Simulation summary

Formula & Space group & Method & Result \\
\hline
A15 Mo3Al & Pm-3n & TM & density of states within about 0.4 eV of the Fermi level 0.454 states/eV per atom \\
Cd3Sn2PbAs3Sb3 & Cm & DFT-r2SCAN & density of states within about 0.4 eV of the Fermi level 0.117 states/eV per atom; shear modulus (Hill average) 17.71 GPa; Young's modulus (Hill average) 46.75 GPa; energy of mixing from CdSnAsSb and CdPbAsSb in the R3m structure -0.721 meV/atom; Poisson's ratio (Hill average) 0.320; longitudinal speed of sound in a polycrystal 3.362 km/s \\